Calculated properties

[r²SCAN+rVV10] dimerized silicon (100)-(2×1) whose dimers each carry one hydrogen atom and one NH2 group, the latter always on the same side of the row, reaction N-H* + AlCl3 → N-AlCl2* + HCl (first ligand exchange), 1.18 nm² surface cell: length of the new Al-N bond in the product = 1.81 Å